r2SCAN predicts that a complex of a Si dopant on an In site and a Ga dopant on an In site (Si_In–Ga_In) in bixbyite In2O3 [Ia-3] (charge +1, C1 symmetry, further mode above the host's phonon bands: the highest of 2, largest on an O with 3 In as neighbours) has a ν_harm of 671 cm⁻¹. LAK on r2SCAN geometries gives the 24 Ga atoms in amorphous Ga-Zn mixed oxide with a molar Ga-to-Zn ratio of 1:2 (defect-free, melt-quenched sample 7) (remark: such values missed their lab check; a learned potential made the glass) an average absolute nuclear quadrupole coupling constant C_Q of ⁷¹Ga across all sites of 14.6 MHz and a site-averaged magnitude of the ⁷¹Ga NMR quadrupolar coupling C_Q (23 sites with 4 O in the first coordination shell) of 14.1 MHz. ωB97M-V/SMD//B3LYP-D4 gives the reaction of H3PO4 in water that breaks the Si-O bond of Si(OH)3-OSi(CH3)3 (cluster model of a silylated oxide or low-k film) (3 added explicit waters, c(etchant) = 1 mol/L, along the associative path) (remark: this method missed its lab check; the change with temperature is unreliable) an activation free energy at 80 °C (largest rise from the reactants or any earlier minimum) of 91.3 kJ/mol, a log10 k (Eyring, per bond, k in s⁻¹, 80 °C, 1 M etchant) of -0.6, an activation free energy at 160 °C (largest rise from the reactants or any earlier minimum) of 110.2 kJ/mol and a log10 k (Eyring, per bond, k in s⁻¹, 160 °C, 1 M etchant) of -0.3. HSE06 gives a •N≡Ga3 dangling bond with an added Cl, near the interface of Si3N4 on polar-face Al0.25Ga0.75N (N-face Al0.25Ga0.75N(000-1)/Si3N4, interface no. 2, 1.0 Å on the Al0.25Ga0.75N side) (remark: one site in one model; the passivant doesn't stay bonded at the defect; the defect moves or rebonds away from this site) a net spin magnetic moment in charge state -1 of 1 μB, a length of the shortest bond formed by the Cl atom, with Si, charge state -1 of 2.284 Å, an IAO-based partial atomic charge on Cl at total charge -1 of -0.19 e and a maximum Hirshfeld spin moment on a single atom (N), charge state -1 of 0.60 μB. r2SCAN+rVV10 gives the band of the bend of GeH bonded to three Ge (4 modes per cell) beside the reacting site before the step Si2H6(g) → Si2H5* + H* (at two bonded surface atoms (bare Ge and bare Ge)) on otherwise H-passivated (110) surface of Ge (1.4 nm² surface cell) an intensity-weighted mean harmonic frequency of 576 cm⁻¹ and an ω_harm (D in place of H) of 411 cm⁻¹. r2SCAN predicts that an H atom (neighbours Zn at 1.82 Å (which has 3 O), In at 2.04 Å (5 O); nearest O at 2.69 and 2.75 Å) at an O vacancy holding one H (charge +1; as H on metal; the missing O was bonded to 2 In and 2 Zn; nearest metals Zn at 2.0 Å, In at 2.2 Å, Zn at 2.3 Å, In at 2.4 Å and In at 2.8 Å) in amorphous In-Zn mixed oxide with a molar In-to-Zn ratio of 1:5 (remark: such values missed their lab check, which had only other elements; a learned potential made the glass) has a ²H QCC (C_Q) of 0.027 MHz and an electric field gradient asymmetry parameter of 0.68. PW6B95-D3(BJ)//ωB97X-D3(BJ) gives the gas-phase ligand exchange ZnCl2 + Al(N(CH3)2)3 → Zn(N(CH3)2)Cl + Al(N(CH3)2)2Cl (remark: not checked against measurements) a ΔH of reaction at 298 K of 34.2 kJ/mol. HSE06 + one-dimensional multiphonon theory predicts that a vacancy of O next to a vacancy of O in HfZrO4 [Pc] (on the O site with 2 Hf + 1 Zr neighbours at a mean 2.11 Å and the O site with 2 Hf + 2 Zr neighbours at a mean 2.19 Å, net spin 0 μB at charge -2 and 1 μB at charge -3) (remark: one charge is never the lowest (negative U); the carrier changes its orbital on the way; such values missed their lab check badly, and real capture can be far faster) has a direct nonradiative multiphonon electron capture cross section at T = 300 K, initial charge state -2 of 4.8e-19 cm², a direct nonradiative multiphonon electron capture cross section at T = 150 K, initial charge state -2 of 1.8e-20 cm², a direct nonradiative multiphonon electron capture cross section at T = 450 K, initial charge state -2 of 2.4e-18 cm², a direct multiphonon electron capture coefficient at 300 K for the defect in charge state -2 of 4.1e-12 cm³/s and a local Arrhenius activation energy of the electron-capture cross-section σn at about 300 K, trap charge -2 before capture of 0.11 eV. PBEsol on HSE06 geometries gives a Sn dopant on a Zr site (Sn_Zr) in monoclinic ZrO2 (charge -1, spin 1/2, about C1 symmetry, nucleus: O with 3 Zr at 2.11 to 2.23 Å and 1 Sn at 2.37 Å, 2.37 Å from the atom with the most spin) (remark: this charge is never the stable one) a Fermi contact hyperfine coupling a_iso of ¹⁷O of -44.3 MHz, an anisotropic ¹⁷O hyperfine coupling constant b (A∥ = a + 2b) of -4.52 MHz, a ¹⁷O quadrupole coupling constant of -1.73 MHz and a local spin population from Voronoi analysis of 0.047 electrons. PBE0-D3(BJ)/SMD//B3LYP-D4 gives HF-mediated Si–O bond scission in the SiGe model cluster Si(GeH3)3-OH in water (3 added explicit waters, c(etchant) = 1 mol/L, along the associative path) (remark: this method missed its lab check) a ΔG of the reactant complex vs. separated reactants (25 °C) of 14.3 kJ/mol, a free energy ΔG of the reaction intermediate referenced to infinitely separated reactants (adduct, 25 °C) of 60.3 kJ/mol, a free energy of the second transition state (Si–O bond breaking and 2 hydrogen transfers) with respect to the isolated reactants at 25 °C of 63.6 kJ/mol and a G(product complex) − G(separated reactants) at 25 °C of 18.8 kJ/mol. HSE06 predicts that Ge on Ga's site next to interstitial N in wurtzite GaN [P63mc] (net spin 1 μB at charge +1 and 0 μB at charge 0) (remark: such values missed their lab check) has a Franck–Condon relaxation energy in charge state +1 after a vertical transition from charge state 0 of 0.81 eV, a Huang–Rhys factor S for relaxation in charge state +1 from the geometry of charge state 0 of 20, a 1D effective phonon energy ħΩ, charge +1, +1/0 CCD of 35 meV, a Franck–Condon relaxation energy in charge state 0 after a vertical transition from charge state +1 of 0.79 eV, a Huang–Rhys factor S for relaxation in charge state 0 from the geometry of charge state +1 of 21 and a 1D effective phonon energy ħΩ, charge 0, +1/0 CCD of 34 meV. LDA on r2SCAN+rVV10 geometries gives a free-standing (-111) film of 6 cation layers cut from monoclinic (P21/c) HfO2 (with 2 H2O taken up on each face, doped with 1 Si for Hf per 44 Å² cell, dopants in the second cation layer) (remark: not checked against measurements) an energy to dissolve Si, consuming low cristobalite and producing monoclinic HfO2 of 1.617 eV per Si. rev-vdW-DF2 gives an adlayer of CH3C on Ir(100) (1.19 nm² cell) (remark: at best metastable in rev-vdW-DF2; a forced packing, past saturation) an average formation energy per adsorbate at a coverage of 11.8 nm⁻², relative to gas-phase CH4 and H2 of 1.93 eV. r2SCAN+rVV10 gives HfO2 (Pca2₁) doped with Ti at 12.5% of the cation sublattice (0% biaxially strained (111) film, disorder represented by a single Hf28Ti4O64 SQS, concerted polarization flip along the tetragonal pathway) (remark: the tetragonal structure is distorted) a mean displacement of the anion sublattice relative to the cation sublattice of 0.565 Å and an effective anion charge averaged over the switching path of -1.96 e. r2SCAN+rVV10 with PBEsol's Born charges and ε∞ gives anatase-phase TiO2 with phosphorus substituting for 4 of the titanium atoms and 1 titanium vacancy in 16 formula units (lowest-energy config. found, stress = 0, SG P1, ideal anatase axes, a ≤ b, single domain, const. strain, T = 0 K) (remark: this method missed its lab check) an effective k value along a over ±1 MV/cm of 30.7, an induced polarization P_ind (1 MV/cm, E ∥ a, stiffer sense) of 2.60 μC cm⁻², a capacitive energy density at an a-axis electric field of 1 MV/cm with the stiffer polarity of 1.28 J/cm³, a field-induced polarization along a at 1 MV/cm (softer sense) of 2.66 μC cm⁻² and a stored energy density at 1 MV/cm along a (softer field polarity) of 1.32 J/cm³. r2SCAN ΔSCF on r2SCAN+rVV10 geometries gives a Cl atom (bonded to Hf, and to 3 Ta of the surface; one of 2 alike) of intact adsorbed HfCl4 on uncovered (110) face of tantalum (adsorbed at a surface density of 0.81 × 10¹⁴ per cm²) (remark: its lab check passed, but had no case like this; partly dissociated, with a bond stretched by over 18%) a Cl 2p3/2 binding energy (referenced to the Fermi level, calibrated to one measured line) of 199.94 eV. DD-PBE0 on HSE06 geometries gives Si on Hf's site next to W on Hf's site in monoclinic HfO2 [P21/c] (charge -2, spin 1, about C1 symmetry, nucleus: O with 3 Hf at 2.07 to 2.12 Å, 3.84 Å from the atom with the most spin) (remark: may be spin-contaminated) a Fermi contact hyperfine coupling a_iso of ¹⁷O of 22.9 MHz, an anisotropic ¹⁷O hyperfine coupling constant b (A∥ = a + 2b) of 2.49 MHz, a ¹⁷O quadrupole coupling constant of 0.91 MHz and a local spin population from Voronoi analysis of -0.052 electrons. HSE06 on r2SCAN geometries gives an O atom (bonded to 1 In and 2 Ga; 3.06 Å from the defect) at an O vacancy (charge +2; the missing O was bonded to 1 In and 2 Ga; nearest metals Ga at 2.2 Å, In at 2.3 Å, Ga at 2.7 Å, Ga at 2.9 Å and Ga at 3.3 Å) in amorphous In-Ga mixed oxide with a molar In-to-Ga ratio of 1:5 (remark: such values missed their lab check; a learned potential made the glass) a ¹⁷O quadrupole coupling C_Q (eQV_zz/h) of 6.79 MHz. HSE06 gives monoclinic (P21/c) ZrO2 with Al on 6.25% of the cation sites and compensating vacancies on 1.56% of the O sites, with the dopants filling adjacent cation planes in turn, normal to the polar phase's c axis (stress-free, Zr30Al2O63 cell) (remark: not checked against measurements) a calculated band gap (counting any defect levels) of 5.39 eV. r2SCAN ΔSCF on HSE06 geometries gives an added Si atom (bonded to 4 O at 1.61 to 1.66 Å; 1.9 Å into the amorphous HfO2 from the SiO2/HfO2 interface nearest the channel's lower face) at Si on Hf's site (charge 0; 1.9 Å into the amorphous HfO2 from the SiO2/HfO2 interface nearest the channel's lower face) in a stack of HfO2/SiO2 on Si(001) (remark: atoms' shifts narrowly missed their lab check; one small model of the interface; includes a wider rearrangement of the stack; the frozen core made Si's shifts 12% too large in test molecules; includes this model's interface dipole) a ΔBE(Si 2p) vs. the interior mean of defect-free Si of 3.62 eV. r2SCAN+rVV10 predicts that antipolar orthorhombic Pbca Hf0.5Zr0.5O2 with a zinc cation fraction of 3.12% and a compensating oxygen-vacancy concentration of 1.56% of O sites (lattice-matched to the polar phase's (001) plane under +2% biaxial strain, own minimum-energy orientation, cation disorder from a single Zr16Hf15ZnO63 SQS) has a mean Bader net atomic charge on zinc of 1.37 e, a mean Bader net atomic charge on hafnium of 2.73 e, a mean Bader net atomic charge on zirconium of 2.69 e and a mean Bader net atomic charge on oxygen of -1.35 e. DD-PBE0 on HSE06 geometries gives a complex of a P dopant on a Si site and a C dopant on a N site (P_Si–C_N) in sinoite (Si2N2O) (charge -1, spin 1/2, about C1 symmetry, nucleus: Si with 1 O at 1.63 Å and 3 N at 1.73 to 1.75 Å, 2.99 Å from the atom with the most spin) (remark: this charge is never the stable one; the isotropic part lacks core polarization) an isotropic ²⁹Si hyperfine parameter A_iso of 7.37 MHz and an anisotropic HF interaction constant b for ²⁹Si (defined by A∥ = a + 2b) of -1.07 MHz. HSE06 on r2SCAN geometries predicts that a Zn atom (bonded to 4 O; 3.76 Å from the defect) at an O vacancy holding one H (charge -1; as H on metal; the missing O was bonded to 1 In, 1 Ga and 2 Zn; nearest metals Zn at 1.5 Å, Ga at 1.7 Å, Zn at 2.0 Å, In at 2.6 Å and Ga at 3.5 Å) in amorphous 1:3:6 indium-gallium-zinc oxide (remark: such values missed their lab check; a learned potential made the glass; metals trap two of the electrons, and in HSE06 such forms are almost never as stable as charge +1; the sign means little, as η is near 1) has a C_Q (e²qQ/h) of ⁶⁷Zn of -13.5 MHz. RPBE//rev-vdW-DF2 predicts that the dissociation of adsorbed HCOOH into COOH* and H* on Ru(0001) bearing 1.3 2,3-dimethyl-1,3-butadiene per nm² (1.59 nm² cell, dmbd: 2,3-dimethylbutadiene) has an activation energy from the adsorbed reactant of 0.62 eV and an activation barrier for the back reaction starting from separately adsorbed products of 1.26 eV. HSE06 predicts that an Au dopant on a Zn site (Au_Zn) in ordered Mg0.25Zn0.75Se [P-43m] (ordered alloy) (remark: a lower state may be missing) has an E_ZPL (electron capture, initial charge 0) of 1.75 eV, a Franck–Condon shift for electron capture at charge 0 of 0.27 eV, an average phonon energy for electron capture in charge state 0 of 24 meV, a lower-bound Huang-Rhys factor for capture of an electron by the defect with charge 0 of 11.3, a classical barrier for nonradiative electron capture in the 0 charge state of 2.05 eV and a free-to-bound emission peak (radiative electron capture, initial q = 0) of 1.48 eV. r2SCAN+rVV10 predicts that the band of the bend of OH bonded to Hf (one mode per cell) at the reacting site after the step O-H* + O-Hf(OH)3* → (O)2Hf(OH)2* + H2O (earlier: HfCl4 binds at O-H and loses Cl as HCl, then H2O replaces the grafted group's Cl with OH, releasing HCl (three times)) on hydroxylated α-Al2O3(0001) (15.3 bridging OH/nm²) (1.4 nm² surface cell) (remark: not checked against measurements; the product may have lower forms) has an infrared intensity I⊥ (per cell, field perpendicular to the surface plane) of 17 km/mol. r2SCAN gives Si3Ge (P-4m2) with C on 1.56% of the Ge sites (1.9×10²⁰ cm⁻³) (ordered alloy, periodic array of neutral dopants, at the undoped r2SCAN lattice, no spin-orbit coupling) (remark: not checked against measurements) an Ec(0.33 of Γ→Z) − E_CBM in the undoped host of 0.189 eV and a doped-minus-undoped energy of the conduction valley at 0.33 of the way from Γ to Z relative to the conduction band edge of -0.006 eV. r2SCAN gives a Zn atom (bonded to 3 O; to 4 O without the defect; 2.50 Å from the defect) at an O vacancy with one H 4.2 Å away (charge -1; as H on metal; the missing O was bonded to 2 In and 2 Zn; the metals nearest to the vacant site are In at 1.6 Å, Zn at 2.0 Å, Zn at 2.5 Å, In at 3.1 Å and Zn at 3.3 Å) in amorphous In-Zn oxide (In:Zn = 1:2) (remark: not checked against measurements; a learned potential made the glass; it may ionize in a larger cell; metals trap two of the electrons, and in HSE06 such forms are almost never as stable as charge +1; without the cell's charged background, about 0.2 eV higher per unit of positive charge; with the core hole its sign may differ) an initial-state Zn 1s core-level shift (CLS) from the mean Zn binding energy in the defect-free film of 0.78 eV and a Zn 1s binding energy shift without final-state effects, relative to the same atom in the absence of the defect of 0.81 eV. harmonic transition-state theory on RPBE//rev-vdW-DF2 predicts that the surface reaction Al(CH3)3(ads) + MoCl5(ads) → Al(CH3)3Cl(ads) + MoCl4(ads) on Mo(111) (remark: only an estimate, as no saddle converged; further bonds break past the saddle) has a log10 of the forward rate constant in s⁻¹ at 200 °C, per site at unit coverages of 6.0, a log10 of the forward rate constant in s⁻¹ at 300 °C, per site at unit coverages of 7.0, a log10 of the forward rate constant in s⁻¹ at 400 °C, per site at unit coverages of 7.6 and a log10(k_rev/s⁻¹) at 300 °C, per site at unit coverages of 12.1. r2SCAN+rVV10 predicts that polar Pca2₁ HfO2 containing Ho on 12.5% of cation sites together with compensating O-site vacancies on 3.12% of O sites (zero stress, one Hf28Ho4O62 SQS supercell, coherent switching, oxygen moving across the cation planes, Pbcm pathway) (remark: this method missed its lab check; real films switch at far lower fields) has a forward intrinsic coercive field (maximum-slope estimate from the switching path) of 23.1 MV/cm and a backward-switching intrinsic Ec, from the steepest gradient of the energy–polarization path of 29.8 MV/cm. PBEsol gives Ta36Al24C40 in amorphous form (prepared by the melt-quenching technique) (remark: some light atoms bonded to each other; a learned potential made the glass) a typical nearest-neighbour Al–Al separation of 2.66 Å, a typical nearest-neighbour distance from Al to Ta of 2.74 Å, a typical nearest-neighbour distance from Al to C of 2.04 Å, a typical nearest-neighbour Ta–Ta separation of 2.89 Å, a typical nearest-neighbour distance from Ta to C of 2.12 Å and a typical nearest-neighbour C–C separation of 2.79 Å. HSE06-D3(BJ)//r2SCAN+rVV10 predicts that the reaction GeH3CH3(g) → GeH2CH3* + H* (dissociative adsorption) at neighbouring atoms of two dimers in one row (bare Si and bare Si) on otherwise H-terminated Si(001)-(2×1) (2.36 nm² supercell) (remark: r2SCAN+rVV10 missed its lab check on barriers) has an activation barrier relative to the adsorbed state of 0.11 eV, an ETS − E(separated reactants) of -0.37 eV and a reverse barrier height Eb,rev of 2.39 eV.